DFT results

Task: estimate the DFT (r2SCAN) result for TlGeP (P3m1).
Answer: mass per unit volume 6.563 g cm⁻³, mean distance to the closest neighbouring atom 2.491 angstrom, unit cell dimension a 4.177 angstrom, lattice parameter c 10.32 angstrom and average Tl-site bond length (4 nearest neighbors) 2.608 angstrom

Task: estimate the DFT (r2SCAN) result for Sr2Ga2Bi (Cmmm).
Answer: ΔHf -0.7 eV atom⁻¹

Q: What does AM05 give for InAl₂C (P6₃/mmc)?
A: The ΔHf is 0.0 eV atom⁻¹.

Task: estimate the BEEF-vdW result for Li2PdBr6 (R-3).
Answer: wavenumber of the lowest-lying optical phonon at the Brillouin zone centre (negative if imaginary) 60.45 cm⁻¹